Calculated properties

Compound	Functional	log₁₀ of the contact resistance-area product in Ω·cm²
B-for-Si substitution at plane 3, site 1 (4-fold coordinated by Si) in a-Zr0.50Si0.50-on-Si contact sample 3	a tunnelling model on r²SCAN (VASP, relaxed, k points: 4)	-9.26
substitutional Sb on Ge site 5 of plane 4, with 3 Ge and 1 Si nearest neighbors, in wide sample 6 of an amorphous Ti0.50(Si,Ge)0.50 contact to Si0.5Ge0.5	a tunnelling model on r²SCAN (VASP, relaxed)	-9.27